First-principles data

1. NaIn2AlCl6 in P-3m1: r2SCAN+rVV10 nearest neighbours (Al–Cl) 2.33 Å, nearest neighbours (Na–Cl) 2.73 Å, nearest neighbours (In–Cl) 3.13 Å